Simulation summary

Formula, System, Method, Remark, Core-level O 1s binding-energy shift (relative to its element's mean in the defect-free film) [eV]
amorphous InGaZnO4, "O atom (neighbours Ga at 1.87 Å (which has 4 O), Zn at 1.94 Å (5 O), Zn at 2.07 Å (4 O)), non-defective cell, melt-quench realization 5", HSE06 ΔSCF on r2SCAN geometries, not checked against measurements; a learned potential made the glass, -0.78